Simulation summary

r2SCAN gives HfZrMo4O16 (C2, No. 5) (at 10 GPa) a me* of 2.20 m₀.
r2SCAN gives AgCu3Zn4 (P4/mmm, No. 123) (+1.5% uniaxial strain along [001]) a density of states N(E) averaged over approximately EF ± 0.2 eV of 0.244 states/eV per atom.